Simulation summary

According to DFT (PBE), a 2D slab of Pb2SSe (remark: doubtful) has an ionization potential (IP) of 4.4 eV.
At the DFT (PBEsol) level, a 2D slab of NbSeI2 shows an ionization potential (IP) of 5.2 eV.
At the r2SCAN meta-GGA level, a 2D slab of InGaTe3 (indium gallium telluride) (remark: doubtful) shows an ionization potential (IP) of 5.6 eV.
At the PBE+D3(BJ) level, a sheet of Sn2SO (+1% biaxial strain in its plane) (remark: doubtful) shows an ionization potential (IP) of 5.1 eV.
According to HSE06@PBE, a sheet of GeS (-1.5% uniaxial strain along a shortest lattice vector) has an ionization potential (IP) of 5.6 eV.
At the DFT-LDA level, a 2D slab of InGaSSe (in-plane strain: +3%, biaxial) (remark: doubtful) shows an ionization potential (IP) of 6.3 eV.
According to r2SCAN meta-GGA, a 2D slab of WSSe (in-plane strain: +0.8%, biaxial) (remark: doubtful) has an ionization potential (IP) of 5.9 eV.
According to HSE06 hybrid DFT, a 2D slab of ZrS2 (zirconium sulfide) has an ionization potential (IP) of 7.1 eV.
At the PW91 level, a 2D slab of InS (indium sulfide) (in-plane strain: +0.5%, biaxial) shows an ionization potential (IP) of 5.8 eV.
According to r2SCAN meta-GGA, a 2D slab of MoS2 (molybdenum sulfide) (in-plane strain: +1.2%, biaxial) has an ionization potential (IP) of 6.0 eV.
At the HSEsol level, a 2D slab of SnScSbTe4 (remark: doubtful) shows an ionization potential (IP) of 4.7 eV.
At the DFT (PBEsol) level, a 2D slab of Mo2S3Se (remark: doubtful) shows an ionization potential (IP) of 5.3 eV.
According to HSE06 hybrid DFT, a 2D slab of WS2 (tungsten sulfide) (in-plane strain: -0.5%, biaxial) has an ionization potential (IP) of 6.2 eV.
According to DFT (PBEsol), a 2D slab of WMo2S6 (tungsten molybdenum sulfide) (in-plane strain: +2.4%, biaxial) has an ionization potential (IP) of 5.8 eV.
According to DFT (PBEsol), a 2D slab of BiSBr (remark: doubtful: the k-points may have missed a band edge, or a crossing of bands) has an ionization potential (IP) of 6.7 eV.
According to PBE+D3, a sheet of Bi2Te2Se (remark: doubtful) has an ionization potential (IP) of 5.4 eV.
At the r2SCAN meta-GGA level, a 2D slab of GaS (gallium sulfide) shows an ionization potential (IP) of 6.5 eV.
At the DFT-LDA level, a 2D slab of SnO2 (tin oxide) shows an ionization potential (IP) of 9.0 eV.
At the SCAN level, a 2D slab of Ge2NCl (in-plane strain: +2%, biaxial) shows an ionization potential (IP) of 4.9 eV.
According to DFT-LDA, a 2D slab of GeSe (in-plane strain: +0.5%, biaxial) (remark: doubtful) has an ionization potential (IP) of 5.9 eV.
According to revPBE, a 2D slab of Sn2SeS3 has an ionization potential (IP) of 6.5 eV.
According to HSE06 hybrid DFT, a sheet of PbCl2 has an ionization potential (IP) of 7.9 eV.
At the DFT (PBEsol) level, a sheet of BiSbS3 shows an ionization potential (IP) of 6.3 eV.
At the HSE06 hybrid DFT level, a 2D slab of V2O5 (vanadium oxide) (uniaxial ε = +3% along the shortest lattice translation) shows an ionization potential (IP) of 9.8 eV.
According to DFT (PBE), a 2D slab of InTe (indium telluride) has an ionization potential (IP) of 5.0 eV.
According to revPBE+D3(BJ), a 2D slab of In3GaSe3S (in-plane strain: -2.4%, biaxial) has an ionization potential (IP) of 5.7 eV.
According to DFT (PBEsol), a 2D slab of ZrSnS4 (zirconium tin sulfide) has an ionization potential (IP) of 6.5 eV.
According to DFT (PBE), a sheet of W2Se3S (remark: doubtful) has an ionization potential (IP) of 5.1 eV.
According to DFT (PBE), a 2D slab of GeSSe (lattice parameters set to SnSSe values) has an ionization potential (IP) of 6.3 eV.
At the TPSS level, a 2D slab of MgBr2 (magnesium bromide) shows an ionization potential (IP) of 7.4 eV.
At the HSEsol level, a sheet of MoSe2 shows an ionization potential (IP) of 5.8 eV.
At the LAK level, a 2D slab of BiSbSTe2 (remark: doubtful) shows an ionization potential (IP) of 6.1 eV.